According to DFT (LDA), trigonal Cd8S7Se (P3m1) (+1.5% uniaxial strain along [1-100]) has an energy relative to the unstrained cell of 0.882 meV/atom and a uniaxial stress, positive in tension of 0.774 GPa.

According to SevenNet-l3i5 (machine-learned potential), monoclinic Zn2MgS3 (Cc) (+1.8% shear strain between [001] and [010]) has an energy relative to the unstrained cell of 0.622 meV/atom and a shear stress of 0.522 GPa.